Computed values

* monoclinic HfO2 (P21/c), interstitial Ti, charge -1, spin 1/2, about C1 symmetry, nucleus: Ti with 6 O at 2.05 to 2.64 Å and 3 Hf at 2.51 to 2.79 Å, part of the defect and with the most spin: r²SCAN on HSE06 geometries (remark: transition-metal guests' couplings missed their lab check; the orbital term is left out, and may be large; in a test radical the isotropic part was over 25% off the all-electron value) anisotropic HFCC b(⁴⁷Ti) in A∥ = A_iso + 2b -9.90 MHz
* rutile titanium dioxide (P42/mnm), F on the O site, charge 0, spin 1/2, about Cs symmetry, nucleus: Ti with 6 O at 1.91 to 2.03 Å, 3.54 Å from the atom with the most spin: hybrid DFT (HSE06) (remark: hardly checked against measurements for such a metal; the orbital term is left out, and may be large) anisotropic HFCC b(⁴⁷Ti) in A∥ = A_iso + 2b -0.43 MHz